{"formula": "Cu₃Fe₄Pt₂", "sg": "Imm2", "xc": "DFT-HSE06", "net spin moment [Bohr magnetons per atom]": 1.52}
{"formula": "Ga₂HfNi", "sg": "Cmcm", "xc": "r2SCAN+rVV10", "computed bandgap [eV]": 0.00}